Within r²SCAN+rVV10, Zn2SnSiN4 (Pmn21) is found to have a total magnetic moment per atom of 0.00 μB per atom.

Within DFT-r2SCAN, Nb2O3I4 (C2/c) is found to have a r2SCAN-calculated ε_inf of 6.00.

Within r²SCAN+rVV10, LaIrS3 (Pnma) is found to have a volume of 19.4 Å³/atom.

Within r²SCAN+rVV10, B4 magnesium selenide (no spin) is found to have a mass per unit volume of 3.29 g/cm^3 and a cohesive energy per atom of 3.71 eV atom⁻¹. Experimentally, MgSe (halite type, Fm-3m) has a density of 4.27 g/cm³. Experimentally, MgSe (phase not stated) has a cohesive energy of 662 kJ/mol (heats of formation).

BaTi2Se5 (I4/mmm) was studied in DFT-r2SCAN, where its formation energy equals -1.28 eV atom⁻¹.

BaIn2BiSb (Pm) was studied in r²SCAN+rVV10, where its volume equals 34.0 Å³/atom.

Within DFT-r2SCAN, Na2PtZrO5 (Pnma) is found to have a formation energy of -2.10 eV atom⁻¹.

yttrium sesquiselenide (P42/nmc) was studied in r²SCAN+rVV10, where its mass per unit volume equals 5.47 g/cm^3 and its cohesive energy per atom equals 5.52 eV atom⁻¹. As measured, Y2Se3 (Fddd) has a density of 5.13 g/cm³.

divanadium phosphide (Pnnm) was studied in DFT-r2SCAN, where its shear elastic modulus equals 122 GPa and its Young's modulus equals 290 GPa.

Within r²SCAN+U+rVV10, MnNbP2O6 (P-6c2) is found to have a formation energy of -2.09 eV atom⁻¹.

Within AFQMC on cohesion (with the RPA's size correction), Ag2BiIO6 (R-3) is found to have a cohesive energy from auxiliary-field quantum Monte Carlo of 3.14 eV atom⁻¹ and a relative correlation contribution to the cohesive energy of 75 %.

Within r²SCAN+rVV10, AlVSeS3 (P-1) is found to have a highest magnetic moment on any atom of 1.41 μB and a μ_0M of 0.13 T.

Within DFT-r2SCAN, Mn5TeCl9 (P21212) is found to have a mass per unit volume of 3.49 g/cm^3, an energy relative to competing phases of 42 meV per atom and a cohesive energy per atom of 3.46 eV atom⁻¹.

LiMgZnCoMn2O8 (P43) was studied in DFT-HSE06, where its volume equals 9.7 Å³/atom.

Within r²SCAN+DMFT at 600 K with a fixed double counting, ReFePt2 (I4/mmm) (double counting: fixed, kelvin: 600) is found to have a percentage of magnetic-ion-derived states at the poorer edge of the DMFT gap E_g, reported as 0 if E_g is zero or set by a wide band of 0.00 %.

zinc tin nitride (P3m1) was studied in r²SCAN+rVV10, where its formation energy equals -0.04 eV atom⁻¹.

Within r²SCAN+rVV10, Rb5K4Pt2C4I5 (C2/m) is found to have a shear elastic modulus of 10 GPa and a Young's modulus of 26 GPa.

ZrPtGe (Pnma) was studied in r²SCAN+D4, where its shear elastic modulus equals 91 GPa and its Young's modulus equals 234 GPa.

Within DFT-r2SCAN, ZnRu2O5 (Imm2) is found to have a formation energy of -1.17 eV atom⁻¹.

TiTaO3 (P-1) was studied in r²SCAN+U, where its computed bandgap equals 0.68 eV.

Within DFT-r2SCAN, Mn4AlSnGe (P3m1) is found to have a mass per unit volume of 6.50 g/cm^3, an energy relative to competing phases of 75 meV per atom, a cohesive energy per atom of 3.49 eV atom⁻¹ and a DOS at E_F of 0.44 per eV per atom.

SnSe7 (P-3m1) was studied in r²SCAN+rVV10, where its mass per unit volume equals 5.61 g/cm^3, its energy relative to competing phases equals 125 meV per atom and its cohesive energy per atom equals 2.84 eV atom⁻¹.

Within DFT-r2SCAN, Mg3FeRu3Sb2TeO20 (Cmm2) is found to have a bulk elastic modulus of 172 GPa.

Pd3B2 (P21/c) was studied in DFT-r2SCAN, where its formation energy equals -0.20 eV atom⁻¹.